Crystal, Case, Method, Remark, Result
"polar orthorhombic HfO₂ (S.G. 29, Pca21), 1.56% O site vacancies, uncompensated", "(001) film at +2% biaxial strain, Hf32O63 cell, uniform polarization reversal through the tetragonal structure", r²SCAN+rVV10, "not checked against measurements; the tetragonal structure is no minimum here, so the path may pass by others", E_reversed − E_initial (dopants fixed in place) 0.0 meV per formula unit; Ps along c (ΔP/2) 47.7 μC/cm²
isolated system of one neutral aluminum atom and one neutral lead atom, "lowest state found, referenced to the free atoms", scalar-relativistic r²SCAN, not checked against measurements, pair interaction energy at an interatomic distance of 0.6 Å 892.6 eV; pair interaction energy at an interatomic distance of 0.7 Å 539.4 eV; pair interaction energy at an interatomic distance of 0.8 Å 338.5 eV; pair interaction energy at an interatomic distance of 0.9 Å 213.0 eV